Computed values

| formula | case | method | remark | reaction energy (each species adsorbed separately) [eV] |
|---|---|---|---|---|
| surface reaction SiClN(C(CH3)(NCH(CH3)2))(CH(CH3)2)(ads) → iPr-amd(ads) + SiCl(ads) on the Ni/Si termination of NiSi(111) | iPr-amd: N,N'-diisopropylacetamidinate | RPBE//rev-vdW-DF2 | not checked against measurements; the surface itself rearranges | -0.76 |
| the reaction NO* → N* + O* on Ru(10-11) | - | rev-vdW-DF2 | not checked against measurements | -2.21 |